Formula; Symmetry; System; Functional; Remark; Result
amorphous Ta3N5; -; one He atom, at one cell's bottleneck, in a ring of 4 Ta and 4 N atoms, centred 1.82 Å from the nearest atom of the undisturbed glass, closest contact He to N 2.04 Å, at the transition state; r2SCAN+rVV10; a learned potential made the glass; "Bader effective charge of helium -0.06 e; largest single-atom displacement of the glass network 0.23 Å; host strain energy 0.33 eV"
titanium carbide; Fm-3m; He diffusing interstitially, at rest He takes a site of C and pushes that atom out, at the highest saddle for diffusion in three dimensions, He next to 2 Ti and 2 C; r²SCAN; -; "q_Bader(He) -0.10 e; V_Bader(He) 3.2 Å³"